First-principles data

When ScI2(ads) → ScI(ads) + I(ads) on Al3Sc(111) with mixed Al/Sc termination is calculated with rev-vdW-DF2, the d(Sc–I) at the transition state for the bond being cleaved is 4.44 angstrom, the imaginary frequency of the transition state (magnitude, rigid slab) is 32 1/cm, the transition-state net Bader charge of the adsorbate is -0.03 e and the ΔE_ZPE‡ for the forward reaction is -0.01 eV.